First-principles data

## monoclinic K2Li2PtO4 (potassium lithium platinum oxide) (space group C2/m, #12), uniaxial strain ∥ [001]: -0.5%
DFT-HSE06 results
atomic volume: 12.0 A^3/atom

## alpha-SnS, ε_biax = +2% in the (100) plane, all other strains zero
DFT-HSE06 results
calculated direct band gap: 1.934 eV
measured: unstrained SnS (orthorhombic, Pnma): smallest direct gap 1.3 eV (approximate)

## monoclinic MnCu2SiS3Te (space group Cm, #8)
DFT-r2SCAN results
remark: not the ground state
heat of formation: -0.58 eV per atom

## tetragonal Pd-Ag-Cu compound Pd2AgCu3 (space group P4/mmm, #123)
PET-OMat-S (machine-learned potential) results
heat of formation: -0.08 eV per atom

## tetragonal RbCsZnO2 (rubidium cesium zinc oxide) (space group I4mm, #107)
N12 results
bulk modulus: 23 GPa

## orthorhombic SrPdPt2O6 (strontium palladium platinum oxide) (space group Cmmm, #65)
GAM results
atomic volume: 13.0 A^3/atom

## half-Heusler SnAuSc (space group F-43m, #216), P = 8 GPa
AM05 results
calculated bandgap: 0.18 eV

## hexagonal RbAgSe (rubidium silver selenide) (space group P63/mmc, #194)
GAM results
remark: doubtful: the gap is so narrow that the bands may be inverted
hole effective mass (harmonic mean over directions): 0.106 m_e

## cubic Mg-Sc-Au compound Mg2ScAu (space group F-43m, #216)
MACE-MPA-0 (machine-learned potential) results
Voigt–Reuss–Hill shear modulus: 31.93 GPa
Young's modulus E in the Hill approximation: 83.09 GPa
C11: 89.34 GPa
C12: 59.74 GPa
C44: 53.08 GPa
Poisson's ratio (Voigt–Reuss–Hill average): 0.301

## orthorhombic WSnCu6Se4S4 (space group Imm2, #44), biaxially strained by +0.8% in the (010) plane
DFT-PBEsol results
lowest zone-center optical phonon frequency (negative if imaginary): 47.34 cm-1

## monoclinic WTa2CN2 (space group Pm, #6)
PET-OMAD-S (machine-learned potential) results
bulk modulus: 309 GPa

## orthorhombic SnCaSSe (space group Pmm2, #25)
optB88-vdW results
remark: doubtful
heat of formation: -1.50 eV per atom

## monoclinic MoSSe (space group Cm, #8), biaxially strained by +1.5% in the (100) plane
HSE06+D3(BJ) results
lowest zone-center optical phonon frequency (negative if imaginary): 125.5 cm-1

## tetragonal Li-Zn compound Li3Zn (space group P4/mmm, #123)
r2SCAN+SOC results
heat of formation: -0.06 eV per atom

## tetragonal WRuCN (space group I41md, #109)
PET-OMat-S (machine-learned potential) results
heat of formation: 0.31 eV per atom

## triclinic In2Zn2Ag2TeSe5 (space group P1, #1)
PET-OMat-S (machine-learned potential) results
lowest zone-center optical phonon frequency (negative if imaginary): 30.14 cm-1

## monoclinic Y6C2NO3 (space group C2/m, #12), P = 2 GPa
SevenNet-0 (machine-learned potential) results
lowest zone-center optical phonon frequency (negative if imaginary): 112.4 cm-1

## K2BaTa2O7 (space group I4/mmm), at 4 GPa
DFT-HSE06 results
calculated direct band gap: 3.966 eV

## trigonal MgCd3Hg2Te6 (magnesium cadmium mercury telluride) (space group P3m1, #156)
DFT-r2SCAN results
atomic volume: 35.1 A^3/atom

## tetragonal Ta-Pd-Al compound TaPdAl (space group I4mm, #107)
DFT-HSE06 results
Debye temperature from elastic wave velocities: 377.1 K

## monoclinic ZnMgPoTe (space group Cc, #9)
SCAN results
remark: doubtful: it includes the strain energy of another functional's geometry
heat of formation: -0.55 eV per atom

## cubic GaVO4 (gallium vanadium oxide) (space group Fd-3m, #227)
DFT-HSE06 results
calculated bandgap: 4.68 eV

## trigonal ordered Mg0.25Hg0.75S (space group P3m1, #156)
PBEsol0 results
calculated bandgap: 1.56 eV

## Sn2S3Te (space group P-3m1)
rVV10 results
calculated direct band gap: 0.499 eV